Crystal	Space group	Functional	Theoretical energy gap [eV]	measured
cesium telluride	Pnma	hybrid DFT (HSE06)	2.56	band gap = 3.3 eV